Simulation summary

When LiZnAs in P4/nmm is calculated with N12, the me* is 0.59 m_0.
When Pt3S5O in R3 is calculated with LDA (remark: doubtful), the me* is 0.35 m_0.
When Sr2PI in P-3m1 is calculated with GGA-PBEsol, the me* is 0.61 m_0.
When MgIn2HfO6 in R3 is calculated with LDA, the me* is 0.32 m_0.
When Y2SeS2 in C2/c is calculated with GGA-PBEsol, the me* is 0.42 m_0.
We ran GGA-PBEsol on YInSe3 in P2_1/m and found that its me* is 0.22 m_0.
We ran r²SCAN on ordered Zn0.2Cd0.8Se in R3m and found that its me* is 0.10 m_0.
When Cs3K2LiSb2 in R-3m is calculated with r²SCAN+D4, the me* is 0.21 m_0.
When Pb2CdSe2Te in P3m1 is calculated with GGA-PBEsol (remark: doubtful: the gap is so narrow that the bands may be inverted), the me* is 0.20 m_0.
We ran r²SCAN+SOC on K2H2S in C2/c and found that its me* is 0.76 m_0.
When KAuO2 in C2/m is calculated with TASK, the me* is 1.22 m_0.
When Na2Hf2O5 in C2/m is calculated with LDA+U, the me* is 0.52 m_0.